First-principles data

1. PuLaBa₂O₆ (No. 225): DFT-r2SCAN total magnetic moment per atom 0.00 μB per atom
2. Rb3Cr(O2)4 (I-42m): DFT-r2SCAN (remark: the magnetic order is undecided) total magnetic moment per atom 0.08 μB per atom
3. VAuCl₆ (No. 2): r²SCAN+rVV10 total magnetic moment per atom 0.00 μB per atom
4. BaLiRb₂Cl₅ (No. 140): DFT-PBE total magnetic moment per atom 0.00 μB per atom
5. Th₂AcPS₄ (No. 14): r²SCAN+rVV10 total magnetic moment per atom 0.00 μB per atom
6. Be₂Ni₄Ta₃Si₂ (No. 71): DFT-PBE total magnetic moment per atom 0.00 μB per atom
7. gadolinium oxyfluoride (No. 166): DFT-PBE total magnetic moment per atom 0.00 μB per atom
8. Cs₂FeSO₄F₂ (No. 11): r²SCAN+U (remark: the magnetic order is undecided) total magnetic moment per atom 0.40 μB per atom